First-principles data

AgNiGaF₆ (space group #163), temperature: 300 K by r²SCAN+U => κ_L ∥ a (within one 100 nm grain) 2.3 W/(m·K), κ_L along b in a single 100 nm grain 2.3 W/(m·K), lattice contribution to the thermal conductivity along c within one grain of size 100 nm 0.93 W/(m·K)
CuGaAlO₄ (space group #91), temperature: 300 K by r2SCAN => κ_L ∥ a (within one 100 nm grain) 7.7 W/(m·K), κ_L along b in a single 100 nm grain 7.7 W/(m·K), lattice contribution to the thermal conductivity along c within one grain of size 100 nm 5.8 W/(m·K)
Mg₂PdF₈ (space group #12), temperature: 300 K by r2SCAN => κ_L ∥ a (within one 100 nm grain) 3.4 W/(m·K), κ_L along b in a single 100 nm grain 5.3 W/(m·K), lattice contribution to the thermal conductivity along c within one grain of size 100 nm 4.5 W/(m·K)
BiGa₂AlSe₆ (space group #15), temperature: 300 K by r²SCAN+rVV10 => κ_L ∥ a (within one 100 nm grain) 0.47 W/(m·K), κ_L along b in a single 100 nm grain 0.71 W/(m·K), lattice contribution to the thermal conductivity along c within one grain of size 100 nm 1.2 W/(m·K)
Mg₂Te₃ (space group #15), temperature: 300 K by r²SCAN+rVV10 => κ_L ∥ a (within one 100 nm grain) 0.76 W/(m·K), κ_L along b in a single 100 nm grain 0.97 W/(m·K), lattice contribution to the thermal conductivity along c within one grain of size 100 nm 1.5 W/(m·K)
hexagonal diamond Si (space group #194), temperature: 600 K by r2SCAN => κ_L ∥ a (within one 100 nm grain) 26 W/(m·K), κ_L along b in a single 100 nm grain 26 W/(m·K), lattice contribution to the thermal conductivity along c within one grain of size 100 nm 22 W/(m·K)
In2O3 (space group Pbca), at 300 K by r2SCAN => κ_L ∥ a (within one 100 nm grain) 6.0 W/(m·K), κ_L along b in a single 100 nm grain 5.4 W/(m·K), lattice contribution to the thermal conductivity along c within one grain of size 100 nm 4.6 W/(m·K)
MgS (space group #160), temperature: 300 K by r2SCAN => κ_L ∥ a (within one 100 nm grain) 18 W/(m·K), κ_L along b in a single 100 nm grain 18 W/(m·K), lattice contribution to the thermal conductivity along c within one grain of size 100 nm 16 W/(m·K)
alpha-Sm₂S₃, temperature: 600 K by r2SCAN => κ_L ∥ a (within one 100 nm grain) 1.1 W/(m·K), κ_L along b in a single 100 nm grain 1.7 W/(m·K), lattice contribution to the thermal conductivity along c within one grain of size 100 nm 0.89 W/(m·K)
La₂Ni₂O₅ (space group #15), temperature: 300 K by r²SCAN+U => κ_L ∥ a (within one 100 nm grain) 2.6 W/(m·K), κ_L along b in a single 100 nm grain 1.8 W/(m·K), lattice contribution to the thermal conductivity along c within one grain of size 100 nm 2.4 W/(m·K)
YAgTeSe (space group #4), temperature: 300 K by r²SCAN+rVV10 => κ_L ∥ a (within one 100 nm grain) 0.69 W/(m·K), κ_L along b in a single 100 nm grain 0.86 W/(m·K), lattice contribution to the thermal conductivity along c within one grain of size 100 nm 0.80 W/(m·K)
Y₂FeAlO₆ (space group #14), temperature: 600 K by r²SCAN+U => κ_L ∥ a (within one 100 nm grain) 3.0 W/(m·K), κ_L along b in a single 100 nm grain 2.9 W/(m·K), lattice contribution to the thermal conductivity along c within one grain of size 100 nm 3.2 W/(m·K)
Mg₂ScNbO₆ (space group #146), temperature: 600 K by r2SCAN => κ_L ∥ a (within one 100 nm grain) 3.5 W/(m·K), κ_L along b in a single 100 nm grain 3.5 W/(m·K), lattice contribution to the thermal conductivity along c within one grain of size 100 nm 3.4 W/(m·K)
Na₂Cu₂TeO₆ (space group #12), temperature: 300 K by r2SCAN => κ_L ∥ a (within one 100 nm grain) 4.4 W/(m·K), κ_L along b in a single 100 nm grain 7.5 W/(m·K), lattice contribution to the thermal conductivity along c within one grain of size 100 nm 2.8 W/(m·K)
HfP₂S₆ (space group #84), temperature: 300 K by r2SCAN => κ_L ∥ a (within one 100 nm grain) 0.88 W/(m·K), κ_L along b in a single 100 nm grain 0.88 W/(m·K), lattice contribution to the thermal conductivity along c within one grain of size 100 nm 1.0 W/(m·K)
BiCrSbO₆ (space group #102), temperature: 600 K by r²SCAN+U => κ_L ∥ a (within one 100 nm grain) 3.2 W/(m·K), κ_L along b in a single 100 nm grain 3.2 W/(m·K), lattice contribution to the thermal conductivity along c within one grain of size 100 nm 2.7 W/(m·K)
Bi₂(SeO₃)₃ (space group #14), temperature: 300 K by r2SCAN => κ_L ∥ a (within one 100 nm grain) 0.74 W/(m·K), κ_L along b in a single 100 nm grain 1.0 W/(m·K), lattice contribution to the thermal conductivity along c within one grain of size 100 nm 0.79 W/(m·K)
Ho₂O₂Se (space group #164), temperature: 300 K by r2SCAN => κ_L ∥ a (within one 100 nm grain) 11 W/(m·K), κ_L along b in a single 100 nm grain 11 W/(m·K), lattice contribution to the thermal conductivity along c within one grain of size 100 nm 6.3 W/(m·K)
Lu₂ZrO₅ (space group #63), temperature: 600 K by r2SCAN => κ_L ∥ a (within one 100 nm grain) 4.4 W/(m·K), κ_L along b in a single 100 nm grain 2.8 W/(m·K), lattice contribution to the thermal conductivity along c within one grain of size 100 nm 4.2 W/(m·K)
ZnGa₂Se₂S₂ (space group #5), temperature: 600 K by r2SCAN => κ_L ∥ a (within one 100 nm grain) 2.6 W/(m·K), κ_L along b in a single 100 nm grain 3.4 W/(m·K), lattice contribution to the thermal conductivity along c within one grain of size 100 nm 2.6 W/(m·K)
Ba₂MgAs₂ (space group #36), temperature: 600 K by r²SCAN+rVV10 => κ_L ∥ a (within one 100 nm grain) 1.1 W/(m·K), κ_L along b in a single 100 nm grain 0.56 W/(m·K), lattice contribution to the thermal conductivity along c within one grain of size 100 nm 0.80 W/(m·K)
CrBr₂ (space group #12), temperature: 300 K by r²SCAN+U+rVV10 => κ_L ∥ a (within one 100 nm grain) 1.5 W/(m·K), κ_L along b in a single 100 nm grain 6.8 W/(m·K), lattice contribution to the thermal conductivity along c within one grain of size 100 nm 0.52 W/(m·K)
Cs₂Li₂SiO₄ (space group #2), temperature: 300 K by r2SCAN => κ_L ∥ a (within one 100 nm grain) 1.2 W/(m·K), κ_L along b in a single 100 nm grain 1.1 W/(m·K), lattice contribution to the thermal conductivity along c within one grain of size 100 nm 0.70 W/(m·K)
CrF3 (space group R-3c), at 600 K by r²SCAN+U => κ_L ∥ a (within one 100 nm grain) 6.1 W/(m·K), κ_L along b in a single 100 nm grain 6.1 W/(m·K), lattice contribution to the thermal conductivity along c within one grain of size 100 nm 9.5 W/(m·K)
Mg₅NiO₆ (space group #12), temperature: 300 K by r²SCAN+U => κ_L ∥ a (within one 100 nm grain) 14 W/(m·K), κ_L along b in a single 100 nm grain 13 W/(m·K), lattice contribution to the thermal conductivity along c within one grain of size 100 nm 14 W/(m·K)
Na2CaVO(PO4)2 (space group Pnma), at 600 K by r²SCAN+U => κ_L ∥ a (within one 100 nm grain) 1.5 W/(m·K), κ_L along b in a single 100 nm grain 1.8 W/(m·K), lattice contribution to the thermal conductivity along c within one grain of size 100 nm 1.4 W/(m·K)
Lu₂GeO₅ (space group #15), temperature: 600 K by r2SCAN => κ_L ∥ a (within one 100 nm grain) 1.5 W/(m·K), κ_L along b in a single 100 nm grain 1.4 W/(m·K), lattice contribution to the thermal conductivity along c within one grain of size 100 nm 1.3 W/(m·K)
AgIn₅Se₄S₄ (space group #111), temperature: 600 K by r²SCAN+rVV10 => κ_L ∥ a (within one 100 nm grain) 0.86 W/(m·K), κ_L along b in a single 100 nm grain 0.86 W/(m·K), lattice contribution to the thermal conductivity along c within one grain of size 100 nm 0.35 W/(m·K)
Ba₂SnS₄ (space group #14), temperature: 300 K by r²SCAN+rVV10 => κ_L ∥ a (within one 100 nm grain) 0.51 W/(m·K), κ_L along b in a single 100 nm grain 0.48 W/(m·K), lattice contribution to the thermal conductivity along c within one grain of size 100 nm 0.53 W/(m·K)
BaRuSbO₆ (space group #149), temperature: 300 K by r2SCAN => κ_L ∥ a (within one 100 nm grain) 6.0 W/(m·K), κ_L along b in a single 100 nm grain 6.0 W/(m·K), lattice contribution to the thermal conductivity along c within one grain of size 100 nm 2.4 W/(m·K)
Ba₂LaF₆ (space group #71), temperature: 300 K by r2SCAN => κ_L ∥ a (within one 100 nm grain) 2.1 W/(m·K), κ_L along b in a single 100 nm grain 2.0 W/(m·K), lattice contribution to the thermal conductivity along c within one grain of size 100 nm 2.1 W/(m·K)
GeSiTe₃ (space group #162), temperature: 300 K by r²SCAN+rVV10 (remark: metallic, and in good metals electrons carry most of the heat; the lattice part leaves out scattering by electrons, so may be too high) => κ_L ∥ a (within one 100 nm grain) 2.2 W/(m·K), κ_L along b in a single 100 nm grain 2.2 W/(m·K), lattice contribution to the thermal conductivity along c within one grain of size 100 nm 0.60 W/(m·K)